AgSc5Se8 (space group No. 119), Zr(Sc) (4-fold site), 1 of 10 replaced
functional: r²SCAN
substitutional energy: 1.80 eV

ditantalum pentoxide (Ta2O5) (space group No. 65), Sn(Ta), 1 of 8 replaced
functional: PET-OMat-S (machine-learned potential)
substitutional energy: 5.93 eV

YPS (Y2Si2O7) (space group No. 11), H(O) (site 5 of 5), 1 of 28 replaced
functional: r²SCAN
substitutional energy: 6.90 eV

ceria (ceric oxide) (space group No. 225), W(Ce), 1 of 16 replaced
functional: PBEsol
substitutional energy: 6.15 eV

Na2TlInS4 (space group P2/m), Se substituting for S (next to 2 In, 3 Na and 1 Tl), 1 in 16
functional: HSE06
substitutional energy: 0.14 eV

Ca2IrPt3Al4 (space group C222), Sn substituting for Al (site 1 of 3), 1 in 12
functional: PBEsol
substitutional energy: 0.75 eV

molybdenum mononitride (MoN) (space group No. 156), Sb(Mo), 1 of 18 replaced
functional: r²SCAN
remark: doubtful
substitutional energy: 4.24 eV

AgPt2Mg4 (space group No. 166), Ni(Ag), 1 of 4 replaced
functional: SevenNet-l3i5 (machine-learned potential)
substitutional energy: 0.25 eV

Al4PdSi (space group No. 166), Ga(Al) (4-fold site), 1 of 16 replaced
functional: PET-OMat-S (machine-learned potential)
substitutional energy: 0.12 eV

Re4YSi2 (space group No. 136), Ge(Si), 1 of 8 replaced
functional: BEEF-vdW
remark: doubtful: it includes the strain energy of another functional's geometry
substitutional energy: 0.90 eV

RuAl2 (space group Fddd), Cd substituting for Ru, 1 in 8
functional: HSE06
remark: doubtful: it includes the strain energy of another functional's geometry
substitutional energy: 5.32 eV

Co9MoWTa (space group No. 160), Nb(Ta), 1 of 4 replaced
functional: HSE06
substitutional energy: 0.30 eV